Relaxed structures from a DFT study of these cases:
- an O vacancy with added 2 H near the interface of monoclinic HfO2(001) on amorphous SiO2
- an O vacancy near the interface of monoclinic HfO2(001) on amorphous SiO2

They can include metastable forms and reference structures, such as a clean host or a free molecule. Learned potentials proposed many of the starting structures, and made any amorphous part.

A periodic cell (H2Hf50O177Si39, charge +2), relaxed in r2SCAN:
268
Lattice="11.4649 0 0 0.1224 11.5557 0 0 0 26.6217" pbc="T T T"
O 0.532 4.09 0.038
O 10.494 1.843 0.085
O 2.891 8.657 0.082
O 7.948 8.86 0.1
O 3.454 11.334 0.084
O 1.189 6.743 0.213
O 6.144 4.175 0.291
O 2.788 2.309 0.507
O 9.659 5.307 0.533
O 0.6 9.325 0.507
O 7.457 0.273 0.61
O 5.48 7.027 0.735
Hf 5.687 11.416 0.657
Hf 3.569 6.799 0.925
Hf 10.006 9.034 0.956
Hf 0.785 2.253 1.196
Hf 7.76 4.515 1.214
Hf 9.131 0.805 1.378
Hf 4.725 3.207 1.369
Hf 2.417 10.117 1.531
Hf 0.143 5.598 1.565
Hf 6.838 8.012 1.655
O 1.197 0.33 1.766
O 8.312 2.711 1.798
O 3.619 4.923 1.751
O 5.867 9.75 1.886
O 10.646 7.374 1.997
O 5.486 1.474 2.369
O 7.762 6.189 2.447
O 10.143 10.715 2.397
O 0.927 3.792 2.532
O 3.303 8.377 2.562
O 10.824 1.772 2.728
O 8.627 8.696 2.712
O 6.308 4.051 2.813
O 1.679 6.295 2.828
O 3.866 10.99 2.774
O 3.553 2.874 3.227
O 10.34 5.138 3.23
O 8.149 0.58 3.273
O 1.261 9.759 3.27
O 5.901 7.602 3.483
Hf 0.228 0.024 3.627
Hf 7.155 2.317 3.659
Hf 2.639 4.644 3.673
Hf 9.512 6.994 3.684
Hf 4.853 9.372 3.727
Hf 3.995 1.077 4.008
Hf 10.875 3.377 4.125
Hf 6.335 5.715 4.143
Hf 1.79 7.957 4.106
Hf 8.686 10.328 4.072
O 1.954 0.816 4.401
O 8.87 3.057 4.503
O 4.338 5.416 4.476
O 6.674 10.051 4.46
O 11.242 7.596 4.556
O 5.884 1.338 5.041
O 10.567 10.568 5.046
O 1.324 3.657 5.096
O 8.233 5.954 5.102
O 3.666 8.269 5.155
O 11.163 1.491 5.331
O 4.391 10.746 5.347
O 6.614 3.809 5.383
O 2.079 6.101 5.415
O 8.961 8.416 5.361
O 3.615 2.075 5.907
O 10.517 4.418 5.945
O 1.389 9.001 5.925
O 8.305 11.341 5.921
O 5.975 6.634 6.041
Hf 1.615 1.765 6.251
Hf 8.503 4.089 6.312
Hf 10.872 8.673 6.303
Hf 6.306 11 6.271
Hf 3.95 6.388 6.351
Hf 9.927 0.451 6.686
Hf 5.336 2.78 6.696
Hf 0.798 5.079 6.747
Hf 7.715 7.384 6.748
Hf 3.135 9.679 6.72
O 2.155 11.47 7.031
O 9.006 2.276 7.148
O 4.392 4.566 7.142
O 6.758 9.175 7.12
O 11.342 6.887 7.207
O 10.909 10.324 7.65
O 6.252 1.089 7.674
O 1.676 3.387 7.713
O 8.589 5.7 7.747
O 4.034 7.991 7.767
O 0.126 1.327 7.947
O 4.816 10.564 7.937
O 7.039 3.664 7.991
O 2.465 5.951 8.042
O 9.38 8.248 8.016
O 8.837 0.113 8.528
O 2.051 9.338 8.527
O 4.319 2.47 8.555
O 11.141 4.717 8.604
O 6.669 7.077 8.666
Hf 1.138 11.153 8.844
Hf 7.936 1.913 8.888
Hf 5.689 8.852 8.924
Hf 3.341 4.241 8.956
Hf 10.277 6.558 8.974
Hf 4.779 0.637 9.272
Hf 0.203 2.912 9.34
Hf 9.398 9.875 9.322
Hf 7.069 5.248 9.37
Hf 2.531 7.575 9.423
O 2.773 0.319 9.632
O 7.437 9.525 9.783
O 9.661 2.457 9.901
O 5.096 4.948 9.861
O 0.552 7.107 9.903
O 11.299 10.114 10.191
O 6.675 0.862 10.292
O 2.04 3.207 10.306
O 8.937 5.526 10.374
O 4.449 7.769 10.394
O 0.514 0.995 10.548
O 5.174 10.26 10.532
O 7.322 3.388 10.554
O 2.84 5.627 10.657
O 9.718 7.948 10.708
O 4.421 1.644 11.091
O 2.12 8.812 11.132
O 11.273 3.93 11.234
O 9.005 11.015 11.191
Hf 9.258 3.81 11.431
Hf 2.394 1.259 11.464
O 6.729 6.19 11.524
Hf 4.727 5.979 11.621
Hf 7.084 10.428 11.641
Hf 0.189 8.185 11.702
Hf 6.235 2.178 11.83
Hf 10.857 11.37 11.784
Hf 3.857 9.502 11.901
Hf 1.599 4.601 12.056
Hf 8.509 7.066 12.174
O 2.941 11.162 12.321
O 7.626 8.766 12.475
O 5.172 3.85 12.593
O 1.475 6.84 12.637
O 11.049 9.735 12.727
O 8.239 2.688 12.84
O 2.627 2.91 12.816
O 7.152 0.57 12.995
O 4.025 7.735 12.991
O 9.23 5.045 13.058
O 5.424 10.472 13.108
O 0.512 0.682 13.223
O 10.457 7.079 13.183
O 3.341 5.403 13.285
H 9.614 0.729 13.616
O 4.851 1.593 13.626
Si 4.07 3.094 13.569
O 0.399 4.74 13.627
Si 2.764 6.896 13.623
Si 8.32 1.393 13.81
Si 10.539 5.577 13.923
Si 5.045 0.034 14.269
O 1.578 9.862 14.31
O 7.959 6.804 14.472
Si 0.782 11.309 14.54
H 7.742 5.873 14.612
O 3.873 11.096 15.048
O 3.834 3.482 15.075
O 2.367 7.446 15.09
O 10.778 10.964 15.179
O 8.069 1.737 15.367
O 9.024 8.965 15.442
O 6.105 0.198 15.471
O 10.281 5.36 15.51
Si 1.647 8.826 15.574
O 1.494 0.467 15.747
Si 8.211 7.652 15.899
O 0.112 8.595 16.013
Si 10.355 9.669 16.055
Si 6.778 1.381 16.34
Si 2.897 11.188 16.32
O 5.888 2.733 16.496
Si 4.511 3.607 16.528
O 6.752 7.908 16.464
O 4.73 5.192 16.747
O 2.464 9.657 16.711
Si 10.23 5.77 17.088
O 8.993 6.83 17.052
O 3.45 0.408 17.548
O 0.15 6.461 17.521
O 10.034 10.112 17.549
O 3.43 3.055 17.574
O 4.541 7.732 17.667
O 7.124 0.81 17.8
Si 6.033 8.358 17.841
Si 4.185 6.165 17.939
O 6.269 9.939 17.898
O 2.611 5.997 18.139
O 9.976 4.608 18.212
Si 3.04 1.732 18.409
O 1.463 1.675 18.701
Si 1.171 6.315 18.769
Si 6.964 11.094 18.801
Si 9.981 10.524 19.107
O 4.998 5.665 19.238
O 6.637 7.724 19.209
O 10.711 0.315 19.324
O 8.399 10.698 19.451
O 1.227 7.678 19.608
O 3.943 1.763 19.727
Si 10.682 4.32 19.69
O 0.64 5.098 19.687
Si 0.32 1.409 19.824
O 5.859 11.359 19.935
O 10.938 2.765 19.981
O 10.679 9.362 19.989
Si 6.145 6.44 20.069
O 7.397 5.475 20.323
Si 0.674 8.876 20.517
O 1.777 10.076 20.46
Si 4.753 0.798 20.736
O 9.796 4.854 20.931
O 1.08 0.941 21.191
O 5.46 6.833 21.489
O 3.597 0.006 21.578
O 5.791 1.709 21.555
Si 8.329 5.007 21.562
Si 2.127 11.205 21.589
O 5.228 4.207 21.981
O 7.748 3.579 22.125
O 0.528 8.42 22.066
Si 6.243 3.006 22.379
Si 5.03 5.707 22.571
O 8.296 6.167 22.716
O 1.659 10.582 23.029
O 3.534 5.831 23.098
Si 0.713 9.292 23.415
O 6.08 2.509 23.921
O 5.989 5.835 23.87
Si 7.388 6.596 24.008
O 10.74 9.762 23.962
O 10.153 0.682 24.304
O 7.126 8.166 24.253
O 11.23 2.986 24.397
O 1.698 4.689 24.351
O 8.264 10.438 24.495
O 3.546 1.436 24.579
Si 3.209 5.179 24.552
O 1.329 8.378 24.595
O 10.695 5.503 24.748
Si 9.8 10.762 24.79
Si 4.815 2.445 24.899
O 4.128 3.895 24.944
Si 0.321 4.361 25.046
Si 11.096 1.61 25.183
O 8.13 6.025 25.343
Si 7.272 9.42 25.281
O 1.134 1.086 25.666
O 3.451 6.232 25.699
O 5.935 10.195 25.714
Si 9.684 6.217 25.778
Si 2.768 1.105 25.964
O 10.144 7.726 26.009
Si 1.389 8.222 26.191
O 5.221 1.837 26.372
O 9.973 10.778 26.413

A periodic cell (H2Hf50O177Si39, charge +3, net moment 1 μB), relaxed in r2SCAN:
268
Lattice="11.4649 0 0 0.1224 11.5557 0 0 0 26.6217" pbc="T T T"
O 0.534 4.095 0.037
O 10.516 1.85 0.089
O 2.86 8.667 0.089
O 7.95 8.855 0.119
O 3.435 11.332 0.053
O 1.17 6.757 0.213
O 6.176 4.184 0.279
O 2.78 2.296 0.49
O 9.661 5.303 0.522
O 0.564 9.351 0.472
O 7.38 0.351 0.648
O 5.447 7.041 0.742
Hf 5.485 11.411 0.794
Hf 3.535 6.797 0.932
Hf 9.994 9.007 0.971
Hf 0.808 2.26 1.188
Hf 7.787 4.492 1.212
Hf 4.747 3.228 1.348
Hf 9.229 0.798 1.416
Hf 2.372 10.105 1.533
Hf 0.145 5.59 1.563
O 3.622 4.91 1.735
Hf 6.84 7.97 1.658
O 1.188 0.328 1.763
O 8.3 2.651 1.758
O 5.903 9.724 1.898
O 10.648 7.365 1.996
O 5.519 1.448 2.332
O 7.763 6.163 2.443
O 10.168 10.694 2.409
O 0.933 3.772 2.536
O 3.299 8.391 2.563
O 10.8 1.751 2.711
O 8.634 8.677 2.718
O 3.935 11.013 2.658
O 6.324 4.018 2.803
O 1.703 6.283 2.81
O 8.151 0.55 3.245
O 3.592 2.861 3.211
O 10.344 5.122 3.218
O 1.271 9.756 3.274
O 5.907 7.584 3.489
Hf 0.236 0.016 3.649
Hf 7.171 2.297 3.668
Hf 2.652 4.629 3.674
Hf 9.52 6.981 3.698
Hf 4.864 9.349 3.72
Hf 3.998 1.068 4.012
Hf 10.885 3.369 4.134
Hf 1.8 7.936 4.119
Hf 8.688 10.305 4.088
Hf 6.344 5.69 4.151
O 1.973 0.798 4.386
O 8.88 3.039 4.484
O 4.348 5.395 4.468
O 6.679 10.033 4.46
O 11.251 7.581 4.552
O 5.888 1.326 5.019
O 10.572 10.562 5.048
O 1.34 3.645 5.089
O 8.243 5.941 5.097
O 3.678 8.254 5.151
O 11.18 1.479 5.318
O 4.385 10.738 5.307
O 6.629 3.792 5.375
O 2.089 6.091 5.404
O 8.972 8.405 5.361
O 3.624 2.061 5.894
O 10.526 4.404 5.933
O 1.395 8.987 5.919
O 8.304 11.337 5.912
O 5.984 6.612 6.038
Hf 1.624 1.756 6.262
Hf 8.509 4.079 6.321
Hf 10.879 8.658 6.314
Hf 6.305 10.986 6.271
Hf 3.958 6.376 6.358
Hf 9.931 0.441 6.694
Hf 5.342 2.772 6.702
Hf 3.14 9.667 6.722
Hf 0.807 5.069 6.755
Hf 7.718 7.373 6.756
O 2.161 11.459 7.019
O 9.013 2.268 7.14
O 4.397 4.553 7.136
O 6.762 9.165 7.111
O 11.35 6.874 7.204
O 10.913 10.31 7.644
O 6.254 1.076 7.662
O 1.682 3.37 7.705
O 8.595 5.684 7.741
O 4.04 7.977 7.76
O 0.131 1.315 7.937
O 4.816 10.553 7.918
O 7.043 3.652 7.984
O 2.47 5.936 8.035
O 9.387 8.233 8.014
O 8.843 0.104 8.52
O 4.323 2.46 8.546
O 2.058 9.328 8.518
O 11.149 4.706 8.595
O 6.678 7.07 8.66
Hf 1.143 11.143 8.847
Hf 7.94 1.904 8.893
Hf 5.693 8.842 8.927
Hf 3.346 4.231 8.964
Hf 10.283 6.547 8.983
Hf 4.778 0.627 9.274
Hf 0.204 2.901 9.345
Hf 9.4 9.864 9.328
Hf 7.072 5.239 9.378
Hf 2.537 7.565 9.43
O 2.773 0.313 9.624
O 7.438 9.52 9.775
O 9.662 2.449 9.898
O 5.1 4.939 9.855
O 0.558 7.095 9.901
O 11.305 10.11 10.185
O 6.676 0.859 10.285
O 2.042 3.201 10.299
O 8.946 5.516 10.37
O 4.458 7.763 10.387
O 0.516 0.988 10.538
O 7.327 3.381 10.546
O 5.176 10.255 10.524
O 2.848 5.621 10.656
O 9.723 7.941 10.704
O 4.419 1.637 11.082
O 2.128 8.8 11.126
O 11.275 3.917 11.231
O 9.009 11.004 11.182
Hf 9.26 3.806 11.439
Hf 2.391 1.252 11.47
O 6.736 6.177 11.513
Hf 4.731 5.965 11.63
Hf 7.087 10.427 11.642
Hf 0.194 8.176 11.705
Hf 6.234 2.174 11.831
Hf 10.861 11.366 11.784
Hf 3.866 9.492 11.902
Hf 1.598 4.598 12.064
Hf 8.51 7.061 12.181
O 2.948 11.15 12.307
O 7.621 8.76 12.465
O 5.169 3.852 12.582
O 1.48 6.831 12.636
O 11.055 9.729 12.719
O 8.218 2.699 12.842
O 2.63 2.905 12.812
O 7.166 0.567 12.986
O 4.033 7.718 12.983
O 9.235 5.043 13.061
O 5.426 10.475 13.105
O 0.535 0.679 13.203
O 10.461 7.077 13.18
O 3.34 5.393 13.288
H 9.629 0.763 13.598
O 4.859 1.596 13.614
Si 4.071 3.096 13.57
O 0.395 4.734 13.626
Si 2.768 6.889 13.627
Si 8.322 1.401 13.81
Si 10.54 5.579 13.933
Si 5.048 0.037 14.27
O 1.588 9.864 14.301
O 7.961 6.812 14.47
Si 0.794 11.313 14.532
H 7.722 5.888 14.622
O 3.872 11.111 15.046
O 3.833 3.478 15.075
O 2.369 7.451 15.087
O 10.781 10.972 15.149
O 8.075 1.738 15.366
O 9.027 8.975 15.431
O 6.11 0.207 15.465
O 10.295 5.377 15.52
Si 1.65 8.834 15.571
O 1.494 0.472 15.742
Si 8.211 7.668 15.898
O 0.113 8.609 16.006
Si 10.357 9.685 16.041
Si 6.779 1.392 16.34
Si 2.897 11.198 16.323
O 5.892 2.746 16.487
Si 4.511 3.614 16.529
O 6.751 7.927 16.459
O 4.719 5.201 16.741
O 2.468 9.664 16.707
Si 10.23 5.79 17.1
O 8.989 6.844 17.05
O 0.141 6.492 17.544
O 10.036 10.149 17.528
O 3.443 0.418 17.553
O 3.434 3.062 17.578
O 4.537 7.741 17.658
O 7.116 0.823 17.801
Si 6.026 8.372 17.836
Si 4.178 6.176 17.936
O 6.255 9.955 17.896
O 2.604 6.015 18.146
O 9.972 4.628 18.223
Si 3.038 1.744 18.416
O 1.462 1.693 18.711
Si 1.168 6.329 18.786
Si 6.957 11.105 18.799
Si 9.977 10.544 19.09
O 4.994 5.676 19.234
O 6.627 7.741 19.208
O 10.707 0.331 19.329
O 8.396 10.706 19.439
O 1.228 7.68 19.647
O 3.944 1.772 19.733
Si 10.677 4.337 19.701
O 0.639 5.107 19.698
Si 0.313 1.428 19.828
O 5.861 11.369 19.943
O 10.929 2.781 19.994
O 10.674 9.372 19.96
Si 6.137 6.456 20.065
O 7.391 5.496 20.33
Si 0.657 8.894 20.52
O 1.768 10.086 20.476
Si 4.753 0.808 20.74
O 9.793 4.878 20.945
O 1.072 0.957 21.199
O 5.449 6.84 21.49
O 3.593 0.019 21.586
O 5.791 1.713 21.571
Si 8.323 5.035 21.568
Si 2.123 11.224 21.593
O 5.216 4.208 21.985
O 7.743 3.608 22.141
O 0.465 8.471 22.079
Si 6.244 3.018 22.381
Si 5.021 5.71 22.565
O 8.279 6.204 22.724
O 1.653 10.608 23.043
O 3.529 5.83 23.107
Si 0.706 9.322 23.426
O 6.087 2.527 23.932
O 5.974 5.835 23.873
Si 7.361 6.612 24.013
O 10.766 9.797 24.065
O 10.108 0.709 24.33
O 7.051 8.176 24.302
O 11.217 3.003 24.394
O 1.707 4.675 24.357
O 8.25 10.421 24.492
O 3.553 1.445 24.56
Si 3.214 5.179 24.559
O 1.335 8.376 24.58
O 10.702 5.518 24.744
Si 9.768 10.791 24.812
Si 4.822 2.45 24.903
O 4.13 3.9 24.987
Si 0.323 4.372 25.041
Si 11.092 1.627 25.172
O 8.123 6.049 25.344
Si 7.266 9.425 25.313
O 1.127 1.077 25.631
O 3.431 6.24 25.706
Si 9.68 6.222 25.768
O 5.996 10.288 25.819
Si 2.756 1.112 25.926
O 10.14 7.73 26.013
Si 1.366 8.229 26.172
O 5.204 1.835 26.384
O 9.845 10.836 26.464

A periodic cell (H2Hf50O177Si39, charge +4), relaxed in r2SCAN:
268
Lattice="11.4649 0 0 0.1224 11.5557 0 0 0 26.6217" pbc="T T T"
O 0.542 4.095 0.036
O 10.521 1.822 0.081
O 2.881 8.656 0.106
O 7.955 8.837 0.102
O 3.488 11.341 0.079
O 1.151 6.764 0.163
O 6.155 4.144 0.257
O 2.807 2.299 0.523
O 9.662 5.285 0.531
O 0.58 9.336 0.472
O 7.454 0.283 0.615
Hf 5.651 11.404 0.72
O 5.41 6.977 0.787
Hf 9.995 9.013 0.981
Hf 3.49 6.801 1.059
Hf 0.799 2.244 1.199
Hf 7.774 4.497 1.21
Hf 9.171 0.79 1.39
Hf 4.718 3.192 1.405
Hf 2.42 10.126 1.547
Hf 0.13 5.573 1.575
Hf 6.83 7.97 1.653
O 1.206 0.324 1.763
O 8.304 2.68 1.757
O 3.626 4.89 1.757
O 5.884 9.719 1.881
O 10.66 7.362 1.992
O 5.494 1.441 2.365
O 7.763 6.162 2.434
O 10.15 10.688 2.391
O 0.932 3.782 2.535
O 3.312 8.378 2.574
O 10.819 1.754 2.715
O 8.617 8.668 2.705
O 3.9 10.979 2.746
O 6.314 4.023 2.793
O 1.739 6.3 2.76
O 3.576 2.86 3.244
O 10.353 5.127 3.219
O 8.163 0.568 3.266
O 1.266 9.749 3.259
O 5.913 7.586 3.48
Hf 0.231 0.016 3.646
Hf 7.158 2.296 3.679
Hf 2.64 4.625 3.693
Hf 9.515 6.983 3.701
Hf 4.87 9.359 3.745
Hf 3.996 1.054 4.036
Hf 10.881 3.357 4.142
Hf 1.792 7.946 4.129
Hf 8.687 10.312 4.086
Hf 6.34 5.687 4.155
O 1.96 0.794 4.398
O 8.873 3.051 4.478
O 4.341 5.407 4.46
O 11.251 7.578 4.548
O 6.679 10.04 4.457
O 5.891 1.328 5.038
O 10.573 10.56 5.041
O 1.334 3.642 5.096
O 8.241 5.944 5.09
O 3.673 8.261 5.154
O 11.17 1.482 5.321
O 4.397 10.739 5.34
O 6.621 3.797 5.37
O 2.079 6.089 5.388
O 8.971 8.406 5.353
O 3.619 2.05 5.912
O 10.52 4.402 5.936
O 1.393 8.99 5.92
O 8.307 11.326 5.916
O 5.978 6.613 6.034
Hf 1.617 1.752 6.272
Hf 8.505 4.079 6.324
Hf 10.872 8.66 6.318
Hf 6.31 10.987 6.291
Hf 3.952 6.377 6.359
Hf 9.929 0.442 6.699
Hf 5.34 2.771 6.71
Hf 3.142 9.67 6.737
Hf 0.799 5.069 6.761
Hf 7.715 7.374 6.758
O 2.156 11.456 7.027
O 9.003 2.265 7.135
O 4.388 4.552 7.128
O 6.757 9.161 7.11
O 11.346 6.876 7.2
O 10.911 10.309 7.646
O 6.251 1.072 7.672
O 1.677 3.37 7.71
O 8.59 5.684 7.736
O 4.036 7.973 7.763
O 0.127 1.314 7.94
O 4.815 10.549 7.934
O 7.037 3.651 7.981
O 2.464 5.936 8.028
O 9.382 8.235 8.01
O 8.841 0.105 8.523
O 2.053 9.326 8.527
O 4.325 2.464 8.555
O 11.146 4.709 8.597
O 6.677 7.069 8.657
Hf 7.935 1.904 8.898
Hf 5.691 8.84 8.936
Hf 1.138 11.144 8.855
Hf 3.341 4.229 8.963
Hf 10.277 6.549 8.984
Hf 4.772 0.627 9.285
Hf 0.2 2.902 9.35
Hf 9.397 9.863 9.333
Hf 7.067 5.239 9.378
Hf 2.534 7.558 9.433
O 2.767 0.318 9.627
O 5.094 4.943 9.85
O 7.436 9.523 9.774
O 9.659 2.452 9.895
O 0.552 7.098 9.9
O 11.304 10.108 10.193
O 6.674 0.861 10.291
O 2.041 3.2 10.304
O 8.942 5.518 10.365
O 4.454 7.764 10.39
O 0.51 0.991 10.54
O 7.323 3.382 10.544
O 5.176 10.255 10.53
O 2.842 5.623 10.652
O 9.715 7.946 10.702
O 4.414 1.632 11.091
O 2.127 8.791 11.133
O 11.272 3.913 11.236
O 9.009 11.003 11.183
Hf 9.254 3.808 11.437
Hf 2.385 1.253 11.479
O 6.732 6.176 11.507
Hf 4.729 5.96 11.631
Hf 7.085 10.433 11.645
Hf 0.181 8.182 11.705
Hf 6.231 2.176 11.836
Hf 10.859 11.373 11.789
Hf 3.875 9.487 11.91
Hf 1.6 4.596 12.059
Hf 8.5 7.064 12.181
O 2.94 11.139 12.297
O 7.61 8.762 12.463
O 5.163 3.858 12.575
O 1.479 6.842 12.632
O 11.057 9.736 12.727
O 8.211 2.705 12.843
O 2.627 2.906 12.819
O 7.167 0.568 12.989
O 4.037 7.71 12.985
O 9.23 5.052 13.051
O 5.423 10.483 13.106
O 0.543 0.686 13.202
O 10.454 7.088 13.176
O 3.329 5.391 13.284
H 9.634 0.775 13.584
O 4.862 1.605 13.62
Si 4.07 3.105 13.573
O 0.397 4.76 13.621
Si 2.767 6.889 13.629
Si 8.325 1.405 13.809
Si 10.531 5.589 13.926
Si 5.05 0.045 14.274
O 1.589 9.872 14.3
O 7.949 6.819 14.468
Si 0.795 11.323 14.535
H 7.709 5.897 14.626
O 3.869 11.12 15.042
O 3.849 3.501 15.076
O 2.367 7.454 15.085
O 10.78 10.981 15.148
O 8.084 1.733 15.366
O 9.026 8.982 15.417
O 6.112 0.207 15.469
O 10.273 5.371 15.507
Si 1.65 8.838 15.57
O 1.494 0.477 15.748
Si 8.205 7.681 15.893
O 0.111 8.613 15.997
Si 10.354 9.689 16.031
Si 6.788 1.391 16.341
Si 2.899 11.201 16.324
O 5.903 2.745 16.486
Si 4.529 3.619 16.531
O 6.752 7.956 16.463
O 2.469 9.667 16.705
O 4.752 5.201 16.762
O 8.986 6.853 17.041
Si 10.218 5.79 17.084
O 0.14 6.48 17.511
O 10.034 10.141 17.523
O 3.448 0.419 17.553
O 3.444 3.066 17.572
O 4.533 7.745 17.652
O 7.128 0.825 17.803
Si 6.015 8.388 17.837
Si 4.179 6.18 17.937
O 6.227 9.973 17.91
O 2.604 6.001 18.114
O 9.961 4.63 18.207
Si 3.041 1.749 18.406
O 1.462 1.698 18.695
Si 1.168 6.322 18.75
Si 6.959 11.113 18.803
Si 9.974 10.539 19.082
O 6.615 7.761 19.213
O 10.705 0.328 19.314
O 4.968 5.704 19.263
O 8.396 10.696 19.437
O 1.236 7.686 19.593
O 3.936 1.779 19.732
Si 10.673 4.338 19.678
O 0.633 5.113 19.678
Si 0.309 1.431 19.805
O 10.925 2.782 19.972
O 10.681 9.375 19.961
O 5.88 11.399 19.96
Si 6.125 6.481 20.074
O 7.379 5.519 20.331
O 1.773 10.088 20.447
Si 0.673 8.885 20.487
Si 4.743 0.817 20.741
O 9.788 4.873 20.925
O 1.065 0.955 21.178
Si 8.322 5.029 21.546
O 5.454 6.866 21.512
O 3.584 0.018 21.577
O 5.744 1.73 21.607
Si 2.116 11.223 21.568
O 5.19 4.237 22.011
O 0.516 8.434 22.043
O 7.725 3.605 22.107
Si 6.226 3.042 22.379
Si 5.021 5.743 22.586
O 8.297 6.168 22.733
O 1.638 10.608 23.016
O 3.538 5.896 23.162
Si 0.719 9.302 23.383
O 6.103 2.587 23.947
O 5.977 5.848 23.895
Si 7.384 6.592 24.009
O 10.749 9.731 23.991
O 10.177 0.663 24.305
O 1.686 4.693 24.34
O 7.118 8.165 24.267
O 11.236 2.976 24.396
O 8.268 10.43 24.489
O 3.592 1.472 24.602
Si 3.183 5.191 24.57
O 1.366 8.398 24.563
O 10.684 5.492 24.744
Si 9.806 10.751 24.775
Si 4.849 2.494 24.921
O 4.116 3.932 25.003
Si 0.311 4.353 25.041
Si 11.119 1.596 25.175
Si 7.284 9.414 25.284
O 8.113 6.025 25.363
O 1.163 1.084 25.657
O 5.969 10.218 25.747
O 3.327 6.218 25.786
Si 9.672 6.196 25.775
Si 2.789 1.112 25.965
O 10.132 7.709 26.011
Si 1.398 8.252 26.152
O 5.256 1.865 26.393
O 9.932 10.77 26.419
